{"formula": "Hf-doped Mo(100) (one substitutional Hf in the topmost layer)", "xc": "r2SCAN+rVV10 on rescaled rev-vdW-DF2 geometries", "remark": "the same calculation in rev-vdW-DF2 missed its lab check on pure metals", "substitution energy of Hf for Mo relative to bulk Hf and bulk Mo [eV]": -1.17, "segregation energy relative to the equivalent site 4.6 Å below the surface (negative if this site is favored) [eV]": -1.12}
{"formula": "single Nb impurity on a subsurface Ni site 4.0 Å deep in ferromagnetic Ni(111)", "xc": "BEEF-vdW on rescaled rev-vdW-DF2 geometries", "remark": "the same calculation in rev-vdW-DF2 missed its lab check on pure metals", "Nb-for-Ni substitutional energy E_subst (reference states: pure solid Nb, pure ferromagnetic solid Ni) [eV]": -0.65}
{"formula": "substitutional As on the Ti site 1.3 Å below the Si-terminated C49-TiSi2(021) surface", "case": "a < c < b, off-site As after relaxation", "xc": "BEEF-vdW on rescaled rev-vdW-DF2 geometries", "remark": "the same calculation in rev-vdW-DF2 missed its lab check on pure metals; the real surface would probably be partly covered by its own adatoms; metastable, as the impurity lies lower away from the site", "E_subst for As replacing Ti, with μ(As) = E(AsH3, gas) − (3/2)E(H2, gas) and μ(Ti) = E(solid Ti) per atom [eV]": 1.74}